DFT results

With GAM, we obtain for Zr(Cu) in roquesite (copper indium disulfide) (1 in every 8 substituted) (remark: doubtful: it includes the strain energy of another functional's geometry) a substitution energy of 1.3 eV.